First-principles data

Task: estimate the r2SCAN result for a defect pair of a zirconium atom occupying a hafnium lattice site and a silicon atom occupying a hafnium lattice site in monoclinic HfO2 (charge -1, C1 symmetry, atom: the defect's Si, with 3 O as neighbours).
Answer: highest local vibrational mode (LVM) frequency with only this atom allowed to move 568 cm⁻¹, Einstein wavenumber along the intermediate principal axis (all other atoms fixed) 494 cm⁻¹ and single-atom vibrational frequency in the softest direction with all other atoms frozen 444 cm⁻¹